[EAM (force field)] MoNiCu (P-6m2): C44 = 23.63 GPa, Poisson's ratio from the Hill-averaged bulk and shear moduli = 0.340, polycrystalline longitudinal sound velocity = 4.562 km/s, shear sound speed (polycrystalline) = 2.244 km/s, elastic Debye temperature θ_D = 314.8 K
[r²SCAN+D3(BJ)-ATM+SOC] Sc4As3Te (Cmmm), I substituting for Te, 1 in 4: near-Fermi-level density of states (DOS, window half-width ≈ 0.4 eV) = 0.331 states/eV per atom